Simulation summary

With PBEsol on r2SCAN geometries, we obtain for the model's 21 Al atoms bonded to five O in the amorphous Al2O3 in a stack of W(110)/a-Al2O3/W(110) (remark: atoms' shifts narrowly missed their lab check; one small model of the interface; the stack has a lower, rebuilt form; the shift's zero is unsure by a few tenths of an eV; the frozen core made Al's shifts 12% off in test molecules) a mean initial-state Al 2p binding-energy shift (relative to the mean line 3 to 5.5 Å from the metal in the amorphous Al2O3) of 0.01 eV, a lowest initial-state Al 2p binding-energy shift (relative to the mean line 3 to 5.5 Å from the metal in the amorphous Al2O3) of -0.52 eV and a highest initial-state Al 2p binding-energy shift (relative to the mean line 3 to 5.5 Å from the metal in the amorphous Al2O3) of 0.49 eV.
Calculations on the model's 48 Al atoms bonded to four As in the AlAs in a stack of coherent epitaxial film of AlAs on the (001) surface of GaAs with PBEsol on HSE06 geometries (remark: atoms' shifts narrowly missed their lab check; one small model of the interface; the frozen core made Al's shifts 12% off in test molecules) yield a mean initial-state Al 2p binding-energy shift (relative to the mean line inside the AlAs) of -0.02 eV, a lowest initial-state Al 2p binding-energy shift (relative to the mean line inside the AlAs) of -0.06 eV and a highest initial-state Al 2p binding-energy shift (relative to the mean line inside the AlAs) of 0.01 eV.
With PBEsol on HSE06 geometries, we obtain for the model's 8 Al atoms bonded to six O in the amorphous Al2O3 in a stack of a-Al2O3 on a-InGaZnO4 (remark: atoms' shifts narrowly missed their lab check; one small model of the interface; the frozen core made Al's shifts 12% off in test molecules) a mean initial-state Al 2p binding-energy shift (relative to the mean line inside the amorphous Al2O3) of -0.11 eV, a lowest initial-state Al 2p binding-energy shift (relative to the mean line inside the amorphous Al2O3) of -0.95 eV and a highest initial-state Al 2p binding-energy shift (relative to the mean line inside the amorphous Al2O3) of 0.62 eV.
Calculations on the model's 3 Al atoms bonded to six O in the amorphous Al2O3 in a stack of Mo(110)/a-Al2O3/Mo(110) stack with 6.2 extra O atoms per nm² with PBEsol on r2SCAN geometries (remark: atoms' shifts narrowly missed their lab check; one small model of the interface; the stack has a lower, rebuilt form; the shift's zero is unsure by a few tenths of an eV; the frozen core made Al's shifts 12% off in test molecules) yield a mean initial-state Al 2p binding-energy shift (relative to the mean line 3 to 5.5 Å from the metal in the amorphous Al2O3) of -0.03 eV, a lowest initial-state Al 2p binding-energy shift (relative to the mean line 3 to 5.5 Å from the metal in the amorphous Al2O3) of -0.40 eV and a highest initial-state Al 2p binding-energy shift (relative to the mean line 3 to 5.5 Å from the metal in the amorphous Al2O3) of 0.25 eV.